Computed values

CuGaSeTe (I212121) by vdW-DF3-opt2 → atomic volume 24.7 Å^3/atom
triclinic B₂GaO₃S₃Sr (No. 1) by GGA-PBEsol → electronic DOS in a window of about ±0.4 eV centered on the Fermi energy 0.171 states/eV per atom, G_Hill 30.47 GPa, Hill Young's modulus EH 80.01 GPa, highest Γ-point phonon frequency of the simulation cell 1342 cm⁻¹, ν (Hill average) 0.313, vL (polycrystal) 5.614 km s⁻¹